crystal  space group  case  theory  result
monoclinic WMoO4  #8  -  PET-MAD-S 1.6+D3(BJ) (machine-learned potential)  average volume per atom 11.6 Å³ per atom
hexagonal ScHf5  #189  (10-10) facet, thickness t = 19.1 Å  PBEsol  nearest-neighbor distance averaged over all atoms 3.043 Å; film thickness (nucleus to nucleus) 17.16 Å; smallest interatomic separation 2.981 Å